First-principles data

[HSE06-D3(BJ)//r²SCAN+rVV10] a-ZrF4, reaction Zr(OCH3)* + F* + CH3OH(g) → Zr(OCH3)2* + HF(g) at a top Zr atom (originally bonded to 6 F), 1.39 nm² slab cell (remark: not checked against measurements; one site of one small amorphous model): reaction energy of the ligand's uptake = 0.12 eV